First-principles data

Calculations on Mg6S4TeSe (P3, trigonal) (under biaxial strain of -3.6% in the (0001) plane, other dimensions fixed) with PBEsol yield a mean distance to the nearest neighbour of 2.421 Å, a shortest distance from Te to its first shell of neighbours of 2.678 Å and a longest distance from Te to its first shell of neighbours of 2.746 Å.
Calculations on Ni5S8 (C2/m) (+2% biaxial strain in the (001) plane, other dimensions held) with PBE yield a mean distance to the nearest neighbour of 2.278 Å, a shortest distance from Ni to its first shell of neighbours of 2.220 Å and a longest distance from Ni to its first shell of neighbours of 2.704 Å.
With PBEsol, we obtain for Hf2Zr2WC5 (R-3m, rhombohedral) (under biaxial strain of +1% in the (0001) plane, other dimensions fixed) a mean distance to the nearest neighbour of 2.284 Å, a shortest distance from Zr to its first shell of neighbours of 2.326 Å and a longest distance from Zr to its first shell of neighbours of 2.338 Å.
With LDA, we obtain for KHF2 (I4/mcm) (+1.5% uniaxial strain along [100], other dimensions held) a mean distance to the nearest neighbour of 1.522 Å, a shortest distance from F to its first shell of neighbours of 1.145 Å and a longest distance from F to its first shell of neighbours of 1.145 Å.
With PBE, we obtain for MgGa2Se4 (I-42m, tetragonal) (cell parameters taken from MnGa2Se4) a mean distance to the nearest neighbour of 2.475 Å and a mean distance from the Mg site to its 4 nearest neighbours of 2.579 Å.
With rev-vdW-DF2, we obtain for FeCl2 (C2/m) (+3% biaxial strain in the (001) plane, other dimensions held) (remark: not the ground state) a mean distance to the nearest neighbour of 2.472 Å, a shortest distance from Cl to its first shell of neighbours of 2.472 Å and a longest distance from Cl to its first shell of neighbours of 2.496 Å.
Calculations on In3Al4P5As2 (Cm, monoclinic) (applied [001]–[010] shear of +2.4%) with PBE yield a mean distance to the nearest neighbour of 2.442 Å, a shortest distance from Al to its first shell of neighbours of 2.384 Å and a longest distance from Al to its first shell of neighbours of 2.480 Å.
With PBE, we obtain for Co4HfZrSi4 (Cmmm) (+3% uniaxial strain along [010], other dimensions held) a mean distance to the nearest neighbour of 2.390 Å, a shortest distance from Zr to its first shell of neighbours of 2.901 Å and a longest distance from Zr to its first shell of neighbours of 3.106 Å.